Simulation summary

The (100) face of SnInRh2 (I4/mmm, No. 139) (film thickness 4.4 Å) was studied in rev-vdW-DF2, where its work function equals 4.74 eV.
The (100) face of Mo2V7 (C2/m, No. 12) (film thickness 9.0 Å) was studied in DFT (PBEsol), where its work function equals 3.95 eV.
A slab model of the (100) surface of AlZn2CaSi (approximately 12 Å in thickness, {100}-oriented in the parent tetragonal frame, lithium in place of the outermost calcium) was studied in DFT (r2SCAN), where its work function equals 4.37 eV.
A slab model of the (100) surface of NiCaPN (slab thickness of about 7 Å, indexed in the ordered cell, Ca atoms nearest the surface replaced with Cd) was studied in DFT (PBEsol), where its work function equals 4.36 eV.
The (110) face of Pt4W (I4/m, No. 87) (film thickness 4.4 Å) was studied in hybrid DFT (HSE06), where its work function equals 5.43 eV.
P substituting for Te in a sheet of InGeTe3 (16.7% P) was studied in PBEsol+D3(BJ) (remark: doubtful), where its work function equals 5.19 eV.
The (101) surface of PdAuAl4 (P4/mmm) (13.7 Å film) was studied in DFT (r2SCAN), where its work function equals 4.39 eV.
Within DFT-LDA, the (110) face of MoHfN (P4/nmm, No. 129) (film thickness 9.0 Å) is found to have a work function of 3.97 eV.
Within DFT (PBEsol), the (100) face of Au4Pd3Sc2 (C2/m, No. 12) (film thickness 8.6 Å) is found to have a work function of 3.76 eV.
Within DFT (PBEsol), the (110) face of Ag2MgCa3 (P4/mmm, No. 123) (film thickness 10.3 Å) is found to have a work function of 2.83 eV.
The (100) face of Y2LaMg5 (I4/mmm, No. 139) (film thickness 5.3 Å) was studied in HISS, where its work function equals 3.35 eV.
The (11-20) surface of Sr2AuAl (R3m) (4.5 Å film) was studied in DFT (r2SCAN), where its work function equals 2.85 eV.
The (100) face of SnIn2AgSr (I4mm, No. 107) (film thickness 6.9 Å) was studied in DFT (r2SCAN), where its work function equals 3.81 eV.
The (001) surface of PdNi (C2/m) (13.0 Å film) was studied in DFT (PBEsol), where its work function equals 5.05 eV.
Within DFT (PBEsol), the (0001) face of Ga3Cu3Pd (P6_3/m, No. 176) (film thickness 6.3 Å) is found to have a work function of 4.58 eV.
A Ta-for-Hf substitution (site 1 of 3) in a sheet of ZrHf3SeTe7 (substituted fraction x = 1/12) was studied in DFT (PBEsol), where its work function equals 4.91 eV.
The (100) face of AgAuPdCa (I-4m2, No. 119) (film thickness 6.3 Å) was studied in HISS, where its work function equals 3.44 eV.
Within DFT (r2SCAN), the (100) face of AlZn7 (I4/mmm, No. 139) (film thickness 5.8 Å) is found to have a work function of 4.38 eV.
Within r2SCAN+SOC, the (100) face of VTa4Ge3 (I4/mcm, No. 140) (film thickness 10.0 Å) is found to have a work function of 4.46 eV.
Within r2SCAN+rVV10, an ultrathin sheet of tetragonal antiperovskite Li2HOCl (N = 3 layers) (remark: doubtful) is found to have a work function of 8.91 eV.
Within hybrid DFT (HSE06), the (11-20) surface of ScZrCu4Ga2 (P-6m2) (6.2 Å film) is found to have a work function of 4.48 eV.
Within rVV10, a slab model of the (010) surface of Sc3Sb2Te (roughly 12 Å in thickness, corresponding to a {110} face of the cubic parent) is found to have a work function of 4.22 eV.
The (100) surface of RbCuCl3 (I4/mcm) (7.0 Å film) was studied in BEEF-vdW, where its work function equals 6.68 eV.
Within DFT (PBEsol), the (11-20) face of Ga2Ce (P6/mmm, No. 191) (film thickness 8.4 Å) is found to have a work function of 3.96 eV.
The (101) face of CuAg9 (P4/mmm, No. 123) (film thickness 11.3 Å) was studied in HSE03 (remark: doubtful), where its work function equals 4.09 eV.
Within DFT (r2SCAN), a slab model of the (100) surface of Ni4Pt2Co (slab thickness of about 8 Å, indexed in the ordered cell, Pt atoms nearest the surface replaced with Pd) is found to have a work function of 4.60 eV.
The (110) face of WVGeSi3 (P4mm, No. 99) (film thickness 9.0 Å) was studied in DFT-LDA, where its work function equals 4.51 eV.
The (100) face of Ni8Nb (I4/mmm, No. 139) (film thickness 11.2 Å) was studied in DFT (PBEsol), where its work function equals 4.86 eV.
The (001) face of Au4Si (C222_1, No. 20) (film thickness 7.8 Å) was studied in hybrid DFT (HSE06) (remark: doubtful), where its work function equals 4.89 eV.
Within BLYP, the (11-20) face of AlAg3 (P-6m2, No. 187) (film thickness 8.7 Å) (remark: doubtful) is found to have a work function of 4.02 eV.
The (100) surface of Sc5Al3 (I4/mmm) (4.3 Å film) was studied in DFT (PBEsol), where its work function equals 3.20 eV.
The (010) surface of Fe3B4 (Immm) (4.4 Å film) was studied in DFT (PBEsol), where its work function equals 5.50 eV.